Simulation summary

* Fe₂CoNi in P4mm, +1.5% [110] uniaxial strain: GGA-PBEsol mean ε_trans -0.398 %
* PtCo2Al6 in P4/mmm, at 2 GPa: SevenNet-l3i5 (machine-learned potential) V/N 15.5 Å³/atom
* LuAlO3 in P63/mmc, -1.5% biaxial strain in the (10-10) plane, other dimensions held: r²SCAN ΔE vs. the undeformed cell 8.482 meV/atom, avg. in-plane stress (+ = tension) -7.472 GPa
* NaSbHf₂O₆ in I4̄2m: PET-OMat-S (machine-learned potential) V/N 13.2 Å³/atom